{"formula": "adsorbate-free Ru(0001)", "case": "band of the C-H stretch of CH3 bonded to Ru and Si (the 3rd highest in wavenumber of 3 such; one mode per cell) at the reacting site before the step Cl* + SiMe3* → SiMe3Cl (earlier: SiMe3Cl dissociates at its bond to Cl), simulation cell of 1.0 nm²", "xc": "r²SCAN+rVV10", "remark": "not checked against measurements", "out-of-plane IR intensity per cell [km/mol]": 0.6}
{"formula": "an extra Rh atom in amorphous SrTiO3", "case": "charge +1, mean over cells", "xc": "DFT (r2SCAN)", "remark": "a learned potential made the glass", "q_Bader(Rh) at the migration saddle [e]": 0.50, "net spin moment at the migration saddle point [μB]": 0.0, "closest-atom distance from Rh in the transition-state configuration for migration [Å]": 1.98, "strain energy of the glass at the transition state of migration [eV]": 1.85}
{"formula": "α-Al2O3", "sg": "R-3c", "case": "vanadium (V, which isn't a vacancy) on Al's site, in its lowest form at each charge", "xc": "DFT (r2SCAN)", "remark": "the supercell may bias an open shell's anisotropy; not checked against measurements", "lowest eigenvalue of the elastic dipole tensor in charge state +1, with the Fermi level at the VBM (positive for lattice expansion) [eV]": 0.8, "middle eigenvalue of the elastic dipole tensor, charge state +1, EF at the valence band maximum (positive for lattice expansion) [eV]": 3.7, "P1 in the +1 charge state for EF = Ev (elastic dipole principal values ordered P1 ≥ P2 ≥ P3, positive for dilatation of the crystal) [eV]": 10.7}
{"formula": "the reactant complex of the gas-phase ligand exchange PtH(MeCp)(CH3)2 + BH3 → PtH2(MeCp)(CH3) + BH2CH3", "case": "singlet", "xc": "ωB97X-D3(BJ)", "B-C bond distance (bond that forms during the reaction) [Å]": 3.15, "Mayer bond order of the B–C bond formed in the reaction": 0.00}
{"formula": "bixbyite yttrium oxide", "case": "Hf_Y–Al_Y pair, most stable geometry for each charge state", "xc": "DFT (r2SCAN)", "remark": "one charge would lose its carrier to a band; not checked against measurements", "acceptor ionization energy (0/1−) [eV]": 4.73, "pressure coefficient of ε(0/-1) − EV [meV/GPa]": 79, "pressure coefficient of the (0/-1) transition level relative to the conduction band, as depth below the CBM [meV/GPa]": -51}
{"formula": "a-GaZnO (Ga:Zn = 1:1)", "case": "12 O atoms (those within 4 Å of the defect) at an O vacancy holding one H (charge +1; as H on metal; the missing O was bonded to 2 Ga and 1 Zn; nearest metals Ga at 1.8 Å, Ga at 1.9 Å, Zn at 2.6 Å, Zn at 2.9 Å and Ga at 3.3 Å)", "xc": "DFT (r2SCAN)", "remark": "not checked against measurements; a learned potential made the glass; without the cell's charged background, about 0.2 eV higher per unit of positive charge", "initial-state ⟨EB(defect) − EB(no defect)⟩ for the O 1s level of the same atoms [eV]": -0.01}
{"formula": "In-Ga-Zn oxide (amorphous, 5:1:6 metal atomic ratio)", "case": "In atom (bonded to 4 O; to 6 O without the defect; 2.23 Å from the defect) at an O vacancy holding one H (charge -1; as H on metal; the missing O was bonded to 4 In; nearest metals In at 1.5 Å, In at 2.1 Å, In at 2.2 Å, In at 2.5 Å and Zn at 3.7 Å)", "xc": "LAK on r²SCAN geometries", "remark": "such values missed their lab check, which had only other elements; a learned potential made the glass; it may ionize in a larger cell; metals trap two of the electrons, and in HSE06 such forms are almost never as stable as charge +1", "¹¹⁵In NQCC (C_Q) [MHz]": -252}
{"formula": "In-Ga-Zn oxide (amorphous, 1:3:2 metal atomic ratio)", "case": "O atom (bonded to 1 In, 1 Ga and 1 Zn; to 1 In, 1 Ga and 2 Zn without the defect; 3.02 Å from the defect) at an O vacancy with one H 2.5 Å away (charge -1; as H on metal; the missing O was bonded to 2 In, 1 Ga and 1 Zn; the metals nearest to the vacant site are In at 1.8 Å, In at 1.9 Å, Ga at 2.3 Å, Zn at 2.5 Å and Zn at 3.7 Å)", "xc": "HSE06 on r²SCAN geometries", "remark": "such values missed their lab check; a learned potential made the glass; metals trap two of the electrons, and in HSE06 such forms are almost never as stable as charge +1", "¹⁷O quadrupole coupling constant (C_Q) [MHz]": 4.06}
{"formula": "rutile TiO2 with 4 Sb for Ti and 1 Ti vacancy in 12 formula units", "case": "lowest arrangement found, stress-free, space group Pmm2", "xc": "DFT (LDA)", "remark": "not checked against measurements; the rutile cell can't hold a distortion that may lower it", "calculated band gap [eV]": 1.9}
{"formula": "Mo vacancy at the Si-terminated MoSi2(112) surface (C11b structure)", "case": "outermost atoms shifted to the lowest-energy configuration found without enlarging the as-cut cell", "xc": "RPBE", "remark": "the same calculation in r2SCAN missed its lab check on pure metals' adatoms; its lowest form is Si vacancy plus Mo vacancy plus Si adatom; a lower path may exist; a lower form of the defect may exist; may depend on the cell's size; this form of the face wouldn't be stable in equilibrium; may not be converged with the cell's size", "E_f + Em, diffusion ⊥ [11-1], stoichiometric, 300 °C [eV]": 5.14}
{"formula": "β-silicon nitride", "sg": "P63/m", "case": "Ir_Si, charge 0, spin 1/2, about Cs symmetry, nucleus: Si with 4 N at 1.71 to 1.72 Å, 3.14 Å from the atom with the most spin", "xc": "PBEsol on HSE06 geometries", "N↑ − N↓ in the atom's Voronoi cell [electrons]": 0.008}
{"formula": "*Mo(NH2)(PF3)3 → *Mo(NH2)(PF3)2 + *PF3 on β-Mo2N(001) (Mo/N-terminated)", "xc": "rev-vdW-DF2", "remark": "this method missed its lab check; further bonds break past the saddle", "intrinsic activation energy of the surface step, from the adsorbed reactant [eV]": 1.02}
{"formula": "In-Ga-Zn oxide (amorphous, 3:2:1 metal atomic ratio)", "case": "O atom (bonded to 2 In, 1 Ga and 1 Zn; 3.66 Å from the defect) at an O vacancy with two H 2.1 and 4.1 Å away (charge +2; as one H on metal and a hydroxyl; the missing O was bonded to 1 In and 2 Ga; the metals nearest to the vacant site are Ga at 2.4 Å, In at 2.5 Å, Ga at 2.6 Å, In at 3.2 Å and In at 3.3 Å)", "xc": "LAK on r²SCAN geometries", "remark": "such values missed their lab check; a learned potential made the glass", "¹⁷O quadrupole coupling constant (C_Q) [MHz]": 2.73}
{"formula": "gas-phase protolysis Rh(acac)(cod) + (CH3)3CNH2 → Rh((CH3)3CNH)(cod) + Hacac", "case": "Hacac: acetylacetone (enol), acac: acetylacetonate, cod: 1,5-cyclooctadiene", "xc": "r²SCAN-D4//ωB97X-D3(BJ)", "remark": "the same calculation in ωB97M-V missed its lab check on transition metals' reaction enthalpies", "enthalpy change of the reaction at 298 K [kJ mol⁻¹]": 146.7}
{"formula": "hydroxyl-terminated beta-Ga2O3 (010) surface carrying 5.8 OH/nm² at terminal sites and 5.8 OH/nm² at bridging sites", "case": "surface O atom (bonded to 2 H and Ga; donating an H bond to Cl; 0.2 Å below the adsorbate-free surface's top heavy atom) beside reacted HCl (split into Cl (on Ga) and H (on O)), θ = 0.73 nm⁻²", "xc": "r²SCAN ΔSCF on r²SCAN+rVV10 geometries", "remark": "its lab check passed, but had no case like this; other products may be lower", "EB(O 1s) (adsorbate-free surface E_vac = 0, calibrated to one experimental line) [eV]": 539.44, "O 1s relative binding energy (substrate line set to zero) [eV]": 3.70, "initial-state contribution to the O 1s core-level shift relative to the substrate peak [eV]": 2.14, "screening component of the substrate-referenced oxygen 1s binding-energy shift [eV]": 1.56}
{"formula": "transition state for diffusion of O into the N-terminated ε-TaN(10-11) surface", "case": "adsorbed O at 9.5 nm⁻² (8/cell), least-bound atom only, rest left on the surface, connecting its best site in the top 2.15 Å with its best site 2.15–4.3 Å into the slab", "xc": "rev-vdW-DF2", "remark": "the layer reconstructs the surface, and other reconstructions may be lower; a whole plane shifted sideways, so it may depend on the slab's size; the saddle leads to a state with a displaced host atom", "lower frequency of the two O modes orthogonal to the reaction coordinate in a rigid host [cm^-1]": 606, "O vib. freq. (fixed host, higher of 2 modes ⊥ to path) [cm^-1]": 768}
{"formula": "reaction AlH3(N(CH3)3)* → AlH3* + N(CH3)3* on Al/Ir-terminated IrAl(110) precovered with 3.9 Al per nm²", "case": "A = 1.02 nm²", "xc": "harmonic transition-state theory on RPBE//rev-vdW-DF2", "remark": "the surface itself rearranges; the barrier may be far too high, as the path may not begin at the reactant's lowest pose; only an estimate, as no saddle converged; may be too fast, as any rise to the separated fragments isn't counted", "base-10 logarithm of the forward reaction rate constant in s⁻¹ at 200 °C": 9.4, "base-10 logarithm of the forward reaction rate constant in s⁻¹ at 300 °C": 10.3, "base-10 logarithm of the forward reaction rate constant in s⁻¹ at 400 °C": 10.9}
{"formula": "hydroxylated α-cristobalite SiO2(101) (single silanols, 4.9 OH/nm²)", "case": "band of the scissor of NH2 bonded to Mo (one mode per cell) at the reacting site after the step O-MoOCl3* + NH3 → O-MoOCl2(NH2)* + HCl (earlier: MoOCl4 binds at O-H and loses Cl as HCl), simulation cell of 1.6 nm²", "xc": "DFT (PBEsol)", "remark": "such values missed their lab check in r2SCAN+rVV10; the product may have lower forms", "wave number (harmonic) [cm^-1]": 1462}
{"formula": "C2H5 on Cp-precovered Ir(111) (1.9 Cp/nm²)", "case": "A = 1.61 nm²", "xc": "RPBE//rev-vdW-DF2", "remark": "the same calculation in rev-vdW-DF2 missed its lab check on clean surfaces; the layer has a lower arrangement that the search missed; the clean surface's cell may differ in width", "ΔΔE_ads vs. clean surface (positive = weaker binding) [eV]": 0.10}
{"formula": "bimolecular oxidative-addition reaction between Co(CO)2(NO)(g) and HBr(g) producing CoHBr(CO)2(NO)(g)", "xc": "ωB97X-D3(BJ)", "separation between the Br and H atoms of the second reactant's reacting bond [Å]": 1.42, "MBO(Br–H) for the reacting bond in the second reactant": 0.99, "net atomic charge of Br in the second reactant from Hirshfeld analysis [e]": -0.10}
{"formula": "gaseous MoCp(allyl)", "case": "name: (allyl)(cyclopentadienyl)molybdenum", "xc": "binary-encounter-Bethe (BEB) theory on G0W0 levels//ωB97X-D3(BJ)", "remark": "not checked against measurements; a ground state's spin is unsure", "ionization rate constant Kiz for Maxwellian electrons at Te = 2 eV [m³/s]": 2.5e-15, "ionization rate constant Kiz for Maxwellian electrons at Te = 3 eV [m³/s]": 1.3e-14, "ionization rate constant Kiz for Maxwellian electrons at Te = 5 eV [m³/s]": 5.8e-14, "ionization rate constant Kiz for Maxwellian electrons at Te = 10 eV [m³/s]": 2.4e-13}
{"formula": "amorphous GeSe", "case": "reaction Ge-Se + NH3 → Ge-NH2 + H-Se of one molecule with one Ge-Se bond, at one 2.4 Å bond picked as typical, with the attacked Ge bonded to 2 Se and 2 Ge, and the leaving Se to 2 Ge at an angle of 94° to the bond", "xc": "r²SCAN+rVV10", "remark": "a learned potential made the glass; other bonds change too; a higher saddle may lie on the way", "ZPE of the transition state minus that of the free gas and the empty glass [eV]": -0.06}
{"formula": "amorphous phase of LaAlO3", "case": "one H2O molecule", "xc": "transition-state theory on r²SCAN+rVV10", "remark": "not checked against measurements; a learned potential made the glass; may hold only below about 10^-5 Pa; for the intact gas, which may also react with the glass; may be too low, as a cell with no path isn't counted; uncertain by an order of magnitude or more; a real film may be far more permeable; in some cells the gas reacts beyond the saddle, or one of the path's saddles is unconfirmed, so the barrier may be too low, or a lower path may be missing", "log10 of the molar gas permeability in mol·m⁻¹·s⁻¹·Pa⁻¹ at 25 °C for dilute gas, median from one cell": -43.0}
{"formula": "aqueous [Sc(SO4)2(H2O)4]⁻", "case": "pentagonal bipyramidal, singlet, ligand bound by 3 sulfuryl O; ligand, in any protonation state: sulfate", "xc": "ωB97M-V/SMD//B3LYP-D4 with no outer waters", "IAO partial charge of Sc [e]": 1.36, "average IAO charge per SO4 ligand [e]": -1.46, "mean q_IAO per H₂O ligand [e]": 0.14, "highest IAO charge on any H atom [e]": 0.443}
{"formula": "acetylacetone (enol) adsorbed on AlN(10-10), with one OH on each top Al and one H on each top N", "case": "intact molecule, surface coverage 1.08 nm^-2", "xc": "r²SCAN+rVV10", "remark": "the surface is metastable, as it has a lower form", "Bader net charge on the adsorbed molecule or its fragments [e]": 0.01, "change in vacuum level on adsorption [eV]": -0.74}
{"formula": "GeTe", "sg": "R3m", "case": "polar rhombohedral structure, in biaxial tension in (10-10), equal strains in the plane, free along its normal", "xc": "DFT (r2SCAN)", "initial slope of the equibiaxial stress–strain curve [GPa]": 58}
{"formula": "P-doped silica glass (PSG, atomic P/Si = 1/8, Si32P4O74 supercell)", "case": "reaction Si-O + CH3OH → Si-OCH3 + H-O of one molecule with one Si-O bond, lowest value found among bonds of this type", "xc": "r²SCAN on r²SCAN+rVV10 geometries", "remark": "barely checked against measurements; the glass is a bond-switching model; probably about 0.2 eV too low, to judge by coupled cluster on molecules", "TS energy (relative to the isolated molecule and bare glass) [eV]": 0.60}
{"formula": "a-Ta2O5 functionalized with OH at 4.7 groups/nm²", "case": "Cl atom (in ClH2Si; bonded to Si; accepting an H bond from O) of reacted SiH2Cl2 (split into ClH2Si (on O) and Cl (on Ta)), θ = 0.79 nm⁻²", "xc": "HSE06 ΔSCF on r²SCAN+rVV10 geometries", "remark": "its lab check passed, but had no case like this; one small patch, and a learned potential made the glass; the surface is metastable, as it has a lower form; other products may be lower", "EB(Cl 2p3/2) (adsorbate-free surface E_vac = 0, calibrated to one experimental line) [eV]": 204.72}
{"formula": "In-Ga-Zn oxide (amorphous, 2:3:1 metal atomic ratio)", "case": "O atom (bonded to 1 In and 2 Ga; 2.70 Å from the defect) at an O vacancy holding one H (charge +1; as H on metal; the missing O was bonded to 2 In and 2 Ga; nearest metals Ga at 1.9 Å, In at 2.3 Å, Ga at 2.5 Å, In at 2.8 Å and Ga at 3.6 Å)", "xc": "HSE06 on r²SCAN geometries", "remark": "such values missed their lab check; a learned potential made the glass", "¹⁷O quadrupole coupling constant (C_Q) [MHz]": 3.59}
{"formula": "a-GaZnO (Ga:Zn = 2:1)", "case": "O atom (bonded to 2 Ga and 1 Zn; 2.95 Å from the defect) at an O vacancy (charge 0; the missing O was bonded to 2 Ga and 1 Zn; nearest metals Ga at 1.5 Å, Ga at 1.6 Å, Zn at 3.3 Å, Ga at 3.3 Å and Ga at 3.5 Å)", "xc": "DFT (r2SCAN)", "remark": "not checked against measurements; a learned potential made the glass; with the core hole its sign may differ", "O 1s binding energy shift in the initial-state approximation, relative to the O mean in the pristine film [eV]": -0.48, "ΔEB(O 1s, initial state) with respect to the same site in the defect-free cell [eV]": -0.31}
{"formula": "gas-phase ligand exchange Ir(EtCp)(CO)2 + AlH3 → IrH(CO)2 + AlH2(EtCp)", "xc": "transition-state theory with Eckart tunneling on PW6B95-D3(BJ)//ωB97X-D3(BJ)", "remark": "not checked against measurements; in ωB97M-V at 300 °C it's limited by the products' separation, so only an upper bound; one step's saddle wasn't found in DFT", "log₁₀ of the rate coefficient in cm³ molecule⁻¹ s⁻¹ at 100 °C in the high-pressure limit": -21.6, "log₁₀ of the rate coefficient in cm³ molecule⁻¹ s⁻¹ at 200 °C in the high-pressure limit": -18.4, "log₁₀ of the rate coefficient in cm³ molecule⁻¹ s⁻¹ at 300 °C in the high-pressure limit": -16.7, "log₁₀ of the rate coefficient in cm³ molecule⁻¹ s⁻¹ at 400 °C in the high-pressure limit": -16.1}
{"formula": "ZnF2(101) facet", "case": "reaction Zn(acac)* + F* + Hacac(g) → Zn(acac)2* + HF(g) at a top Zn atom (originally bonded to 5 F), cell area 1.32 nm²", "xc": "HSE06-D3(BJ)//r²SCAN+rVV10", "remark": "not checked against measurements; a state may be metastable", "ΔE of ligand uptake [eV]": -0.14}